Simulation summary

cubic Ni3RhSi8 (Pm-3m, cubic) by DFT-LDA (remark: doubtful: it includes the strain energy of another functional's geometry) => formation energy referenced to the Fm-3m phases of NiSi2 and RhSi2 -20.35 meV atom⁻¹